Computed values

[ωB97M-V//r2SCAN+rVV10] amorphous SiO2 with 4.1 Si-CH3 per nm², reaction RuO4 → RuO4 (which only trades O with the surface, and is left with no bond to it), 1.45 nm² cell (remark: r2SCAN+rVV10 missed its lab check on barriers; a lower path may exist; a lower, reacted state exists; its electronic state is in doubt; may include the release of crowding strain; one patch of a glass that a learned potential made; the saddle may be that of another motion; the slab may have a lower form): energy barrier with respect to the adsorbed state = 2.65 eV
[HSE06-D3(BJ)//r2SCAN+rVV10] β-phase Si3N4(0001) with mixed surface termination, 6.0 NH2 plus 6.0 NH per nm², etch step (*N)SiF3 + HF(g) + NH3(g) → *NH + NH3(g) + SiF4(g) (HF breaking the last Si-N back bond, with NH3 as the proton's relay; once the site has reacted with 2 HF; the site also has a dative bond), A = 1.50 nm² per surface cell (remark: r2SCAN+rVV10 missed its lab check on barriers; the reference surface relaxed to a lower form): reaction barrier with respect to the adsorbed reactant = 0.86 eV, TS energy relative to separated reactants = -0.38 eV, transition-state energy relative to the adsorbed products = 1.42 eV, max_(i<j) (Ej − Ei) along the reaction path, including desorption = 1.34 eV
[r2SCAN+rVV10] otherwise clean (2×1)-Si(001) with a lone Ge atom right below the active site, reaction SiH3* → SiH2* + H* (decomposition of an adsorbed fragment; the group's H moves to a surface Si atom that is three or more bonds from its site, and its Si atom bonds to a surface Si atom that is bonded to its site) at the two atoms of one dimer (Si-SiH3 and Si-H), lateral cell area of 2.36 nm² (remark: this method missed its lab check on barriers; a bare dimer is flat rather than buckled in some state; a spin crossing wasn't calculated; a structure isn't fully relaxed): activation energy Ea = 0.92 eV
[r2SCAN+rVV10] otherwise H-covered 2×1 Ge(001) under an in-plane strain of −3.0%, reaction Cl* + H* → HCl(g) (recombinative desorption) at neighbouring atoms of two dimers in one row (Ge-Cl and Ge-H), lateral cell area of 2.41 nm² (remark: this method missed its lab check on barriers; a lower path may exist; the saddle may be that of another motion): activation energy Ea = 2.04 eV, energy barrier of the reverse surface reaction, from adsorbed products = 0.01 eV, ΔE‡_overall, largest rise from any state to a subsequent one, desorption step included = 2.35 eV
[RPBE//r2SCAN+rVV10] uncovered Ru(0001) surface, reaction Ru(EtCp)2 → C14H17Ru* + H* (dissociative adsorption), lateral cell area of 1.01 nm² (remark: r2SCAN+rVV10 missed its lab check on barriers; crowded by its periodic images): activation energy with respect to the adsorbed reactant = 1.11 eV, transition state energy with respect to the isolated reactants = 1.89 eV, activation energy for the back reaction = 0.68 eV, overall barrier height, largest energy difference between any state and a later, higher one = 1.89 eV
[optB88-vdW//r2SCAN+rVV10] amorphous Al2O3 with 7.2 OH per nm², reaction O-H* + SiMe3Cl → O-SiMe3* + HCl (SiMe3Cl = chlorotrimethylsilane), 1.11 nm² cell (remark: r2SCAN+rVV10 missed its lab check on barriers; a lower path may exist; one patch of a glass that a learned potential made; other bonds change too; the slab has a lower form): energy barrier with respect to the adsorbed state = 0.48 eV, TS energy relative to separated reactants = -0.37 eV, largest barrier from any local minimum along the path = 0.68 eV
[HSE06-D3(BJ)//r2SCAN+rVV10] Si(110) surface with its remaining dangling bonds terminated by H, reaction SiH2Cl2(g) → SiHCl2* + H* (dissociative adsorption) at two bonded surface atoms (bare Si and bare Si), lateral cell area of 1.25 nm² (remark: r2SCAN+rVV10 missed its lab check on barriers): activation energy with respect to the adsorbed reactant = 0.31 eV, transition state energy with respect to the isolated reactants = -0.26 eV, activation energy for the back reaction = 2.32 eV, overall barrier height, largest energy difference between any state and a later, higher one = 0.31 eV
[r2SCAN+rVV10] clean (111) surface of copper, reaction Hthd → thd* + H* (by O-H scission; Hthd = 2,2,6,6-tetramethyl-3,5-heptanedione (enol)), slab cell with a surface area of 1.48 nm² (remark: this method missed its lab check on barriers): energy barrier with respect to the adsorbed state = 1.04 eV, TS energy relative to separated reactants = 0.03 eV